{"compound": "Pb2 Pd1", "space_group": "I4/mcm", "method": "r2SCAN", "width of the hyperbolic range of photon energy [eV]": 0.00, "chroma C*": 4, "lightness L*": 85, "redness a*": 0.00, "yellowness b*": 4, "least plasma energy over polarisations [eV]": 5.58}
{"compound": "SnSbTe2Cl", "space_group": "R3m", "method": "r2SCAN+rVV10", "formation energy [eV/atom]": -0.4}